DD-RSH-CAM predicts that Al-site Gd in cubic Al3GaP4 in P-43m, cubic (an ordered alloy) has an only stable charge of 0.00 e.
r2SCAN+rVV10 with HSE06 band edges gives Sb-site Bi in rhombohedral antimony tritelluride in R-3m, rhombohedral (remark: this method missed its lab check) an only stable charge of 0.00 e.
r2SCAN+rVV10 with HSE06 band edges predicts that Sb-site As in monoclinic BiSbTe3 in P2/m, monoclinic (an ordered alloy) (remark: this method missed its lab check) has an only stable charge of 0.00 e.
HSE06 gives In on Ga's site in Ga7AlAs8 in F-43m (an ordered alloy, on the 24g site with 4 As neighbours at a mean 2.46 Å) an only stable charge of 0.00 e.